First-principles data

crystal & symmetry & method & calculated band gap [eV] & measured \\
\hline
NbO4Y & P2/c, monoclinic & HSE & 4.91 & NbO4Y (C2/c): optical gap 4.3 eV (luminescence excitation spectrum) \\
C2CaO6Sr & Pmc21, orthorhombic & HSE03 & 6.48 & - \\